Simulation summary

We ran RPBE on the (110) surface of B2 RuAl in Pm-3m (10.6 Å film) and found that its density of states within about 0.2 eV of the Fermi energy is 0.991 states/eV per atom.
When B1 magnesium monoxide(001) (thickness t = 6.3 Å) is calculated with HSE03, the calculated energy gap is 4.60 eV. In the lab, bulk MgO (rock-salt, Fm-3m) shows a band gap of 8.0 eV (approximate value).
We ran GGA-PBE on rhombohedral ordered FeGe0.25Si0.75 in R3 and found that its unit-cell edge length a is 6.362 angstrom, its lattice parameter c is 7.863 angstrom, its mass per unit volume is 6.873 g/cm³, its avg. NN distance rNN is 2.309 angstrom and its Ge–neighbour distance averaged over the 13 closest atoms is 2.606 angstrom.
We ran GGA-PBE on As_C (site 3 of 5) in trigonal MoSi4C5 in P3m1 (1/20 substitution) and found that its density of states within about 0.4 eV of the Fermi energy is 0.189 states/eV per atom.
We ran SevenNet-0 (machine-learned potential) on orthorhombic ordered InTe0.5S0.5 in Pmn2_1 and found that its frequency of the lowest Γ-point optical mode (negative values denote imaginary frequencies) is 25.52 cm-1.
We ran r2SCAN+D3(BJ) on neutral V_Se (site 2 of 3) in trigonal HfSnSSe3 in P3m1 (simulation box of 24 atoms) and found that its average outward relaxation of the first-neighbor shell around the defect is 0.015 angstrom and its max. displacement of host atoms is 0.606 angstrom.
We ran GGA-PBEsol on the (11-20) surface of hexagonal Y2O2S in P-3m1 (3.8 Å film) and found that its ionization energy is 4.99 eV.
We ran LDA on α-cristobalite silicon(IV) oxide(001) in P4_12_12 (thickness t = 5.1 Å) and found that its electron affinity is 4.53 eV. When SiO2 (phase not stated) is measured, the electron affinity is 0.9 eV.
When orthorhombic Al6As4BiSb in C222 is calculated with PET-OMat-S (machine-learned potential), the Voigt–Reuss–Hill shear modulus is 33.52 GPa, the Hill-averaged Young's modulus is 84.16 GPa, the maximum phonon frequency at Γ (simulation cell) is 355.1 cm-1 and the excess enthalpy over a mechanical mixture of I-4m2 Al3As2Bi and I-4m2 Al3As2Sb is 0.483 meV per atom.
We ran GGA-PBEsol on hexagonal CrSn2(0001) in P6_222 (thickness t = 12.4 Å) and found that its density of states within about 0.2 eV of the Fermi energy is 0.784 states/eV per atom, its electron spin polarization in an energy window around EF is 7.83 % and its maximum local spin moment is 3.155 Bohr magnetons.
When bcc gold(111) (thickness t = 17.8 Å) is calculated with WC, the density of states within about 0.2 eV of the Fermi energy is 0.307 states/eV per atom.
We ran WC on Hg substituting for Cu (site 1 of 2) in Cu3AsSe4 in I-42m (1 in 12) and found that its density of states within about 0.4 eV of the Fermi energy is 0.397 states/eV per atom.
We ran GFN1-xTB (tight binding) on SnC2Si5 in Amm2 and found that its elastic-constant Debye temperature TD is 428.7 K.
When monoclinic ordered Hf0.5Ti0.5O2(010) in Pc (thickness t = 9.4 Å) is calculated with GGA-PBEsol, the electron affinity is 4.69 eV.
We ran HSE06@PBE on CuPt-ordered GaP0.5As0.5(11-20) (thickness t = 8.0 Å) and found that its ionization energy is 5.52 eV.
When trigonal Rb2PtC2(11-20) in P-3m1 (thickness t = 8.2 Å) is calculated with PET-OMat-S (machine-learned potential), the surface energy γ is 0.30 J/m².